First-principles data

Formula & Symmetry & System & Functional & Remark & Result \\
\hline
Al1 Cu3 Ga4 Y2 & P-4m2, no. 115 & (112) face, outermost layer CuGa, subsurface Y2CuGa2Al & r²SCAN & - & surface energy 1.29 J/m^2 \\
Ba1 Rh2 Si9 & C2/c, no. 15 & As atom occupying a Si lattice site (AsSi), atomic position 4e: 0, 0.75, 0.25 & r2SCAN with HSE06 band edges & further charges may be stable & charge-state transition level (+1/0) referenced to the VBM 0.33 eV; charge-state transition level (+1/0) under the CBM 0.01 eV \\
Sb1.75Rh0.25Te3 & R-3m & random alloy & r2SCAN+rVV10 & - & average volume per atom 31.7 Å³ per atom \\
A15 Mo3Al & Pm-3n & (111) surface, ending in half a plane of Al over 3 Mo & r²SCAN & - & direction-averaged surface stress (tensile positive) 2.2 N/m \\
Fe1 Ga1 Hf1 Rh1 & F-43m, no. 216 & (100) face, outermost layer half a plane of FeRh, subsurface HfGa & r²SCAN & - & vacuum work function 4.05 eV \\
ternary skutterudite Rh2Ge3Se3 & R-3, no. 148 & Cl atom occupying a Se lattice site (ClSe), 18f site at (0.02, 0.19, 0.33), most favorable growth conditions for the defect & r2SCAN with HSE06 band edges & - & defect formation energy E^f for a mid-gap Fermi level 1.22 eV \\
Al1 F6 Fe1 & R-3, no. 148 & (10-14) face, outermost layer F, subsurface F and FeAlF2, from the bulk band edges & r2SCAN+U & - & ionization potential 11.99 eV \\
Ba1 O11 Ti5 & P2_1/c, no. 14 & self-localized electron & r²SCAN & - & polaron self-trapping energy 0.36 eV; level position below the CBM 1.08 eV; lattice distortion energy 0.72 eV \\
4H-SiC & P63mc & Li on Si's site, site 2a at 0 0 0 & HSE06 & - & charge-state transition level (-2/-3) referenced to the VBM 2.06 eV; charge-state transition level (-2/-3) under the CBM 1.08 eV \\
Bi1 In1 S1 & C2/m, no. 12 & - & r2SCAN+rVV10 & - & average volume per atom 29.9 Å³ per atom \\
Ge1 In2 Se1 & I-42d, no. 122 & native Ge interstitial (Ge(i)) & r2SCAN+rVV10 with HSE06 band edges & further charges may be stable & charge-state transition level (+2/+1) referenced to the VBM 0.48 eV; charge-state transition level (+2/+1) under the CBM 0.01 eV; charge-state transition level (+1/0) referenced to the VBM 0.48 eV; charge-state transition level (+1/0) under the CBM 0.00 eV \\
Hf2 N2 S1 & Immm, no. 71 & S vacancy (VS), Δμ at the growth limit of lowest defect ΔHf & r2SCAN with HSE06 band edges & - & defect formation energy E^f for a mid-gap Fermi level 2.38 eV \\
Cl7 Mn2 Rb3 & I4/mmm, no. 139 & (101) face, outermost layer half a plane of Rb, subsurface Cl, Rb and Cl & r2SCAN+U+rVV10 & - & local magnetic moment of the topmost Mn atoms 4.39 μB \\
hexagonal FeGe & P6/mmm, no. 191 & (10-10) face, outermost layer Ge, subsurface 2 Fe & r²SCAN & - & vacuum work function 4.50 eV \\
yttrium gallium garnet (Y3Ga5O12) & - & N atom occupying an O lattice site (NO) & r2SCAN with HSE06 band edges & further charges may be stable & emission bandwidth at 300 K for electron capture by a center of charge 0 0.64 eV \\
HfS2 & Fd-3m & interstitial Li & r2SCAN with HSE06 band edges & Its formation energy is below zero at every Fermi level, so either the crystal takes up this defect in bulk, or a competing phase that would limit it isn't listed & charge-state transition level (+1/0) referenced to the VBM 1.43 eV; charge-state transition level (+1/0) under the CBM 0.00 eV \\
rutile SnO2 & - & F–N defect pair (FO–NO) & HSE06 & F_O–N_O(+6) can rearrange into a lower defect; F_O–N_O(+6) may not be converged; the host may rearrange around F_O–N_O(+6); N_O(+5) can rearrange into a lower defect; N_O(+5) may not be converged; the host may rearrange around N_O(+5) & complex binding energy for EF at the VBM (energy cost of separating the pair) -1.12 eV \\
moganite (SiO2) & C2/c & Al on Si's site, site 8f at 0.17 0.25 0.15 & HSE06 & further charges may be stable & charge-state transition level (0/-1) referenced to the VBM 1.33 eV; charge-state transition level (0/-1) under the CBM 6.44 eV \\
tetragonal PbTiO3 & P4mm, no. 99 & Ti antisite on the Pb site (TiPb) & r2SCAN with HSE06 band edges & further charges may be stable & charge-state transition level (+2/+1) referenced to the VBM 1.79 eV; charge-state transition level (+2/+1) under the CBM 1.27 eV \\
Ba1 F1 P1 Zn1 & P4/nmm, no. 129 & P vacancy (VP), Δμ at the growth limit of lowest defect ΔHf & r2SCAN with HSE06 band edges & further charges may be stable & defect formation energy E^f for a mid-gap Fermi level 0.74 eV \\
LiAuF4 & C2/c & Eu on Li's site & r2SCAN with HSE06 band edges & - & unpaired-spin count for q = +2 6; unpaired-spin count for q = +1 7; unpaired-spin count for q = 0 8 \\
HgBeS2 & I-42d & Hg on S's site, in the growth that favours it most & r2SCAN with HSE06 band edges & - & formation energy E_f of the defect with charge +2 for a Fermi level at the top of the valence band -0.86 eV; formation energy E_f of the defect with charge 0 for a Fermi level at the top of the valence band 3.21 eV; formation energy E_f of the defect with charge -1 for a Fermi level at the top of the valence band 5.60 eV; formation energy E_f of the defect with charge -2 for a Fermi level at the top of the valence band 8.26 eV \\
m-HfO2 & - & Al–Li defect pair (Al(Hf)–Li(i)) & PBE0 & some electrons of Al_Hf–Li_i(-1) may be the host's own & charge-state transition level (0/-1) referenced to the VBM 6.07 eV \\
2H-MoSeS & - & Mn atom occupying a Mo lattice site (MnMo) & r2SCAN+rVV10 with HSE06 band edges & - & unpaired-spin count for q = +1 0.00; unpaired-spin count for q = 0 1; unpaired-spin count for q = -1 2; unpaired-spin count for q = -2 3 \\
stannite CuZn2GaSe4 & - & Fe atom occupying a Zn lattice site (FeZn), Δμ at the growth limit of lowest defect ΔHf & r2SCAN with HSE06 band edges & further charges may be stable & formation energy E_f of the defect with charge +1 for a Fermi level at the top of the valence band -0.28 eV; formation energy E_f of the defect with charge 0 for a Fermi level at the top of the valence band 0.23 eV; formation energy E_f of the defect with charge -1 for a Fermi level at the top of the valence band 2.02 eV \\
zinc-blende ZnTe & - & Ta hopping between interstitial positions, q = +2, unpaired electrons: 3 & RPA+ on r2SCAN's orbitals & The search reached its limit of time before it had tried every likely hop, so a lower path is likelier than usual; If the spin changes on the way, to 1 unpaired electrons, the barrier in r2SCAN could be as low as 1.74 eV; this method missed its lab check & barrier to long-range migration in 3D 2.04 eV \\
Be1 Nb1 Pt1 & Pnma, no. 62 & - & r²SCAN & - & closest Pt–Be contact distance 2.31 Å; closest Nb–Be contact distance 2.61 Å \\
H7 Mg3 Mn1 & P6_3/mmc, no. 194 & (11-20) face, outermost layer half a plane of H, subsurface Mg3MnH3, from the bulk band edges & r²SCAN & - & CBM depth below vacuum 2.30 eV \\
Zn0.244Ge0.756Te & R3m, no. 160 & chemically disordered alloy & r2SCAN+rVV10 & The semilocal gap was 0.06 eV narrower at other k-points than at the end members' valleys, so the gap is too wide by about that & average volume per atom 27.5 Å³ per atom \\
chalcopyrite MgGeAs2 & - & native Ge interstitial (Ge(i)) & HSE06 & further charges may be stable & emission FWHM at 300 K for hole capture in charge state +1 0.30 eV \\
L12 ScIr3 & - & (110) face, outermost layer half a plane of Ir, subsurface ScIr & r²SCAN & - & vacuum work function 4.42 eV \\
GaSb0.021N0.979 & P6_3mc, no. 186 & chemically disordered alloy & r²SCAN & - & avg. NN spacing (Ga–N) 1.96 Å; avg. NN spacing (Ga–Sb) 2.38 Å \\